Calculated properties

According to r²SCAN+rVV10, CoCp2 adsorbed on a free monolayer of MoS2 (undissociated, 0.72 molecules/nm²) (remark: the gap nearly closes, so it's sensitive to the cell and method) has a shortest nonbonded distance from adsorbate H to surface S of 2.81 Å, a largest change in Co-C bond length on adsorption of -0.064 Å and a largest change in C-C bond length on adsorption of 0.022 Å.